## ScAl in Pm-3m, Cl migration by the interstitial mechanism, under 1 bar of Cl2, as if the solution stayed dilute and no compound formed
r²SCAN+rVV10 + harmonic transition-state theory on rescaled r²SCAN geometries and vibrations results
remark: not checked against measurements
log₁₀ of the permeability Φ (atoms m⁻¹ s⁻¹) at 100 °C: -11.3
log₁₀ of the permeability Φ (atoms m⁻¹ s⁻¹) at 400 °C: 1.8
log₁₀ of the permeability Φ (atoms m⁻¹ s⁻¹) at 800 °C: 7.9

## lutetium-doped wurtzite Al0.67Sc0.33N (2.08% of cation sites), stress-free, one Al31Sc16LuN48 SQS, homogeneous ferroelectric reversal along the path through the layered-hexagonal nonpolar reference
r²SCAN+rVV10 results
remark: this method missed its lab check; real films switch at far lower fields
ideal coercive field from the steepest point of the switching energy profile, forward: 12.1 MV/cm
intrinsic E_c from the steepest slope of the path (backward): 12.3 MV/cm